According to DD-PBE0 on HSE06 geometries, the Li_Mg defect in rock-salt magnesium oxide (charge 0, spin 1/2, about C4v symmetry, nucleus: Li with 6 O at 1.97 to 2.30 Å, part of the defect, 2.3 Å from the atom with the most spin) (remark: HSE06, which gave the structure, may spread the hole too far) has a ⁷Li isotropic hyperfine coupling constant of -5.94 MHz, a ⁷Li dipolar hyperfine coupling T (A∥ = a_iso + 2T) of 2.28 MHz, a CQ(⁷Li) of -0.06 MHz and a Voronoi atomic spin population ρ of 0.000 electrons.
According to PBEsol on HSE06 geometries, C_N–Li_Al in wurtzite aluminum nitride (charge 0, spin 1/2, about Cs symmetry, nucleus: Li with 3 N at 1.89 to 2.00 Å, part of the defect, 3.36 Å from the atom with the most spin) (remark: this charge is never the stable one) has a ⁷Li isotropic hyperfine coupling constant of 0.00 MHz, a ⁷Li dipolar hyperfine coupling T (A∥ = a_iso + 2T) of 0.51 MHz, a CQ(⁷Li) of -0.48 MHz and a Voronoi atomic spin population ρ of 0.000 electrons.